First-principles data

1. monoclinic LiBaGaP2 in C2/m, #12, (100) facet, 10.8 Å film: r2SCAN+D3(BJ) calculated smallest direct gap 0.782 eV